DFT results

Fe3Pt (P2/m)
functional: DFT (PBEsol)
mean Pt-site bond distance (CN = 8): 2.576 angstrom